Within r2SCAN, a (111)-oriented surface of orthorhombic NiP in Pbca (no spin) is found to have a work function of 5.12 eV. triclinic MgCd3Si4P8 in P1 was studied in HSEsol, where its static dielectric constant equals 10.8. cubic LiCo4AlO8 in F-43m (temperature: 300, grain: 20) was studied in r²SCAN+U, where its lattice thermal conductivity along c at 300 K by the Boltzmann equation in r2SCAN+U equals 77.52 W/(m K). Within r2SCAN, Hf3Si in Pm-3n is found to have a shear modulus of 59 GPa and a Young's modulus of 151 GPa. Within r²SCAN, quasi-harmonic to first order, monoclinic Al10Si2O19 in Pm is found to have a mean linear thermal expansion at 300 K by r2SCAN of 2.9 10⁻⁶/K, a mean linear thermal expansion from 300 to 1000 K by r2SCAN of 4.5 10⁻⁶/K, a mean Grüneisen parameter at 300 K by r2SCAN of 0.42 and a thermal pressure coefficient at 300 K by r2SCAN of 0.97 MPa/K. tetragonal Cd2ZnBe7Te10 in P-4m2 was studied in HSE06, where its theoretical least direct gap equals 2.31 eV. Within r²SCAN+rVV10, tetragonal Cu2MgGeTe4 in I-42m is found to have a formation energy of -0.31 eV per atom. Within DD-RSH-CAM with spin-orbit coupling, K6MgBr6Cl2 in Fm-3m is found to have a theoretical band gap of 7.75 eV. A (001)-oriented surface of orthorhombic Sc3Ir in Cmcm was studied in r²SCAN+rVV10, where its surface energy equals 1.34 J/m². orthorhombic NaNiGa2 in Cmcm was studied in r²SCAN+rVV10, where its ratio of the second-greatest to the greatest of the three principal plasma energies equals 0.83, its share of sunlight that a flat surface absorbs equals 36 %, its transmittance of daylight through a film 10 nm thick equals 40 %, its plasmonic quality −ε1/ε2 at 633 nm equals 0.81, its reflectance at 633 nm equals 65 % and its contrast of the reflectance between polarisations at 633 nm equals 25 points. Within r²SCAN+rVV10, tetragonal Be2SiS4 in I-42m is found to have a formation energy of -1.00 eV per atom. orthorhombic VB4 in Immm was studied in r2SCAN, where its formation energy equals -0.32 eV per atom. monoclinic CsGaP2 in P2_1 (temperature: 300) was studied in derived from AMSET without the carriers' screening of phonons (r²SCAN's bands fitted to HSE06's, with spin-orbit coupling), and from the phonons' Boltzmann equation (r²SCAN), where its peak figure of merit with holes at 900 K for the lattice scaled from 300 K equals 1.42. Within Boltzmann equation in r²SCAN+rVV10, MgCd7Te16 in P-1 is found to have a share of the lattice thermal conductivity that is tunnelling between modes at 300 K by the Boltzmann equation in r2SCAN of 27.69 %, a ratio of the best direction's lattice thermal conductivity to the worst's at 300 K by the Boltzmann equation in r2SCAN of 1.04, a lattice thermal conductivity in its worst direction at 300 K by the Boltzmann equation in r2SCAN of 0.74 W/(m K), a mean width of the phonons, as a share of their frequency, at 300 K by the Boltzmann equation in r2SCAN of 5.88 % and a mean lattice thermal conductivity at 300 K by the Boltzmann equation in r2SCAN of 0.75 W/(m K). Within r2SCAN, tetragonal Au4Hg3Zn in P4/mmm is found to have a magnetic moment of 0.00 μB per atom. Within r²SCAN+U+rVV10, WMoF6 in R-3 is found to have a largest atomic moment of 1.73 μB, a magnetisation of 0.00 T and a lead of parallel spins over the best other order of -7 meV per magnetic atom. Within DD-r²SCANH, Be2Al2O5 in Pna21 is found to have a theoretical band gap of 9.08 eV. Ag6Ge6Sb5AsSe18 in P1 was studied in r2SCAN, where its density equals 5.77 g/cm³, its energy above competing phases equals 44 meV/atom and its cohesive energy equals 3.03 eV/atom. monoclinic Ge6Sb3As in Pm (temperature: 300) was studied in r²SCAN+rVV10, where its lattice thermal conductivity along c at 300 K by the Boltzmann equation in r2SCAN equals 2.33 W/(m K). rhombohedral Ag3Cd3Ga11Te20 in R3 was studied in r²SCAN+rVV10, where its theoretical band gap equals 1.50 eV. Within AMSET without the carriers' screening of phonons (r²SCAN's bands fitted to HSE06's, with spin-orbit coupling), orthorhombic Cs4TiSiAs4 in I222 (temperature: 900, bands: hse06, carriers: holes, doping: 19) is found to have a mobility of holes at 900 K by AMSET of 3 cm²/(V s), a mobility of holes at 900 K by AMSET along the second-best axis of 1 cm²/(V s), a share of polar phonons in the pure crystal's scattering of holes at 900 K of 97 %, a rate at which polar phonons scatter holes in the pure crystal at 900 K of 698.1 per ps, a mobility with 10¹⁹ holes per cm³ at 900 K by AMSET of 3 cm²/(V s) and a conductivity with 10¹⁹ holes per cm³ at 900 K by AMSET of 4 S/cm. rhombohedral Ba3Sc2S6 in R-3c (temperature: 300) was studied in HSE06, where its lattice thermal conductivity in its best direction at 300 K by the Boltzmann equation in HSE06 equals 3.10 W/(m K), its mean lattice thermal conductivity with one isotope of each element at 300 K by the Boltzmann equation in HSE06 equals 2.10 W/(m K), its share of the heat-carrying phonons' scattering that is by four-phonon collisions at 300 K by the Boltzmann equation in HSE06 equals 5.9 %, its free path beyond which half of the heat is carried at 300 K by the Boltzmann equation in HSE06 equals 23.9 nm, its lattice thermal conductivity along a at 300 K by the Boltzmann equation in HSE06 equals 1.58 W/(m K) and its lattice thermal conductivity along b at 300 K by the Boltzmann equation in HSE06 equals 1.58 W/(m K). Within r2SCAN, monoclinic Ga3Al3O8 in Cm is found to have a bulk modulus of 106 GPa. monoclinic Ag2NiO3 in Cm was studied in r2SCAN, where its magnetic moment equals 0.00 μB per atom.